Simulation summary

Formula & Case & Theory & Remark & E − E$_{polar}$ [meV per 5-atom cell] \\
\hline
monolayer α-In$_{2}$Se$_{3}$-type In$_{2}$Se$_{2}$Te whose planes run Se, In, Te, In, Se from the bottom & in a form with sixfold metals and the middle anion centred (AbCaB), on its own relaxed lattice & r2SCAN+rVV10 & not checked against measurements & -16.61 \\